Simulation summary

According to HSE06 on r2SCAN geometries, an O atom (bonded to 1 In and 2 Ga at 1.87 to 2.07 Å) in amorphous InGaZnO4 of low density (5.24 g/cm³) (defect-free, quenched sample 6) (remark: such values missed their lab check; a learned potential made the glass) has a NQCC C_Q for ¹⁷O of 5.10 MHz.